Simulation summary

SevenNet-0 (machine-learned potential) run on Pd3Pt12Cr (space group P4/mmm) finished: single-crystal elastic constant C44 = 81.67 GPa, ν_VRH = 0.390
DFT-HSE06 run on AlGa3P3As (space group Pmm2), neutral Ga-on-As antisite (Ga_{As}) (next to 4 Al), supercell of 32 atoms (remark: doubtful: a hybrid seldom loses a moment, so this one has probably kept a false state from its start) finished: theoretical largest gap near EF = 0.672 eV, theoretical energy gap between occupied and unoccupied states = 0.000 eV, net spin magnetisation per cell = 0.000 μ_B, largest on-site spin moment = 0.000 μ_B
MACE-MPA-0+D3(BJ) (machine-learned potential) run on Mo3W2S6Se4 (space group Cm) finished: formation enthalpy = -0.85 eV atom⁻¹
PBEsol+D3(BJ) run on SnK2SeTe (space group P-1), neutral Sn-on-Se antisite (Sn_{Se}), 30-atom host supercell, chemical potentials taken from the elemental phases (remark: doubtful: it includes the strain energy of another functional's geometry) finished: E_f = 3.01 eV
r²SCAN+SOC run on (100)-oriented IrY2Si2 surface (space group P4/mbm), t_film = 6.4 Å finished: surface energy per unit area = 1.58 J/m2
r²SCAN+SOC run on AlCu3Ag2 (space group P2/m) finished: density of states within about 0.2 eV of the Fermi energy = 0.262 states/eV per atom
DFT-r2SCAN run on (001)-oriented Sn6InNi4 surface (space group I-42m), t_film = 4.7 Å finished: surface energy per unit area = 0.81 J/m2
vdW-DF-cx run on (11-20)-oriented Ga4Pd2RhBa surface (space group R-3m), t_film = 4.2 Å finished: density of states within about 0.2 eV of the Fermi energy = 0.662 states/eV per atom